r²SCAN-L predicts that a (10-10) slab of GeHfPt (space group P-62m, no. 189) (17.4 Å film) (remark: doubtful: it includes the strain energy of another functional's geometry) has a surface energy of 2.0 J/m².
hybrid DFT (HSE06) predicts that a (10-10) slab of CrGe (space group P6/mmm, no. 191) (18.6 Å film) (remark: doubtful: it includes the strain energy of another functional's geometry) has a surface energy of 1.9 J/m².
r²SCAN+SOC gives a (100) slab of AlCaPt2Si (space group P4/nmm, no. 129) (16.5 Å film) (remark: doubtful: it includes the strain energy of another functional's geometry) a surface energy of 1.2 J/m².
DFT-PBEsol predicts that the (11-20) surface of La2Cu2GeSn (space group P-6m2) (4.4 Å film) has a surface energy of 1.2 J/m².